Computed values

crystal & symmetry & system & theory & remark & result & measured \\
\hline
Sc$_{4}$In$_{3}$N$_{7}$ & C2/m & V$_{\mathrm{In}}$ (q = 0) (site 2 of 2), 42-atom cell & optB88-vdW & doubtful: the moment doesn't fit the electron count, so bands are partly filled on this k-mesh & net magnetic moment of the simulation cell (spin only) 2.285 μB; highest spin magnetic moment among all atomic sites 0.347 μB & - \\
fcc Ca & Fm-3m & - & MACE-MPA-0 (machine-learned potential) & - & G$_{H}$ 6.52 GPa; polycrystalline Young's modulus (Hill) 17.26 GPa; elastic stiffness c11 17.83 GPa; elastic stiffness c12 15.45 GPa; elastic stiffness c44 16.47 GPa; Poisson's ratio ν$_{H}$ in the Hill approximation 0.323 & shear modulus 7.35 GPa, Young's modulus 19.6 GPa (α (fcc)), C11 22.8 GPa (single crystal), C12 16 GPa (single crystal), C44 16.3 GPa (fcc, single crystal, 295 K), Poisson's ratio 0.31 (fcc, polycrystal) \\
LiPbOI & C2/m & I$_{\mathrm{i}}$ (q = 0), 24-atom cell & PW91 & - & net magnetic moment of the simulation cell (spin only) 1 μB; highest spin magnetic moment among all atomic sites 0.341 μB & - \\
Hf2Sn2Se3S5 & P1 & P substituting for S (site 1 of 5), 1 in 10 & PBE+D3(BJ) & - & substitution energy 2.6 eV & - \\